Simulation summary

* amorphous InGaZnO4 (a-InGaZnO4), Ga atom (bonded to 4 O; 2.36 Å from the defect) at an O vacancy (charge +2; the missing O was bonded to 1 In, 1 Ga and 1 Zn; nearest metals In at 2.1 Å, Zn at 2.2 Å, Ga at 2.4 Å, Zn at 2.9 Å and Zn at 3.0 Å): LAK on r2SCAN geometries (remark: such values missed their lab check; a learned potential made the glass) quadrupole coupling C_Q of ⁷¹Ga 21.5 MHz